Calculated properties

- free-standing Hf0.5Zr0.5O2 slab (parent phase: tetragonal P42/nmc, orientation: (112), cation layers: 8), orientation referred to a 3.6 Å × 3.6 Å × 5.2 Å cell, cation planes alternately Hf and Zr, 1 surface O per 37 Å² on each face replaced with 2 Cl apiece: one-shot HSE06 on r2SCAN+rVV10 orbitals and geometries (remark: not checked against measurements; it may have no barrier to the lower form; only metastable; the k-mesh can miss a band edge) ionisation potential referenced to the higher of the two faces' vacuum levels 9.01 eV, ionization potential (IP) at the face with the lower vacuum level 8.91 eV, electron affinity (E_vac − EC), higher-E_vac face 3.90 eV, depth of the conduction band minimum below the lower of the two surface vacuum levels 3.79 eV